According to DFT (PBEsol), TaVN2 (Pmm2) has a density of states within about 0.2 eV of the Fermi level of 0.099 states/eV per atom, a shear modulus (Hill average) of 254.1 GPa, a Young's modulus (Hill average) of 613.1 GPa, a Poisson's ratio (Hill average) of 0.206, a longitudinal speed of sound in a polycrystal of 7.812 km/s and a transverse speed of sound in a polycrystal of 4.752 km/s.

At the DFT (PBEsol) level, monoclinic Ga₆N₅P (Cm, #8) (uniaxial strain ∥ [010]: +4.5%, transverse dimensions constant) shows an energy relative to the unstrained cell of 20.90 meV/atom and a uniaxial stress, positive in tension of 11.47 GPa.

According to PBE+U, YNiBO4 (Pnma) has a largest spin moment on one atom of 1.810 μB.

At the PET-MAD-S 1.6 (machine-learned potential) level, monoclinic InBAsSb (Pm, #6) shows a bulk modulus of 70 GPa.

According to PET-OMAD-S (machine-learned potential), orthorhombic Ca₂TiSnO₆ (Pmm2, #25) has a volume of 12.5 Å³ per atom.

According to DFT-LDA, orthorhombic K₂LiVS₄ (Fddd, #70) (+2% biaxial strain in (001), no Poisson relaxation) has a hole mass (harmonic mean over directions) of 1.967 m_e, an energy relative to the unstrained cell of 3.032 meV/atom and a mean in-plane stress, positive in tension of 0.997 GPa.

According to DFT (PBEsol), RbSn2AsBr2 (P-6m2) (on the lattice of RbPb2AsBr2) has a mean distance to the nearest neighbour of 3.151 Å and a mean distance from the Sn site to its 7 nearest neighbours of 3.168 Å.

At the HSE06@PBE level, monoclinic SnSi₇C₈ (Pm, #6) (+1.5% biaxial strain in (001), no Poisson relaxation) shows a calculated band gap of 2.55 eV.